Computed values

Crystal; Symmetry; Method; Result
wurtzite lithium bromide; P63mc; r²SCAN; ΔE(VB1–VB2) 0.00 eV
barium nickel silicide BaNi2Si; Pmmn; r²SCAN; bulk modulus 70 GPa
lanthanum zinc pentaborate; P21/c; r²SCAN; bulk modulus 160 GPa
C10H14F3NO3S; P21; r2SCAN+rVV10 shifted to the HSE06 gap; "direct-transition absorption onset at α = 1 × 10⁴ cm⁻¹ 4.10 eV; calculated absorption threshold measured from the band-gap energy 0.06 eV; direct-transition absorption onset at α = 10 × 10⁴ cm⁻¹ 5.38 eV; optical absorption coefficient for vertical transitions at a wavelength of 589 nm 0.00 per μm; theoretical maximum power conversion efficiency of a 0.5 μm thick solar cell from direct absorption 0.0 %"